According to r²SCAN, an O atom (bonded to 2 Ga and 1 Zn; 3.51 Å from the defect) at an O vacancy holding two H (charge +2; as one H on metal and a hydroxyl; the missing O was bonded to 2 Ga and 1 Zn; nearest metals Ga at 1.8 Å, Ga at 1.9 Å, Zn at 2.5 Å, Zn at 3.9 Å and Ga at 3.9 Å) in a-InGaZnO<sub>4</sub> (remark: such values missed their lab check; a learned potential made the glass) has a ¹⁷O C_Q of 4.85 MHz and a η<sub>Q</sub> of 0.44.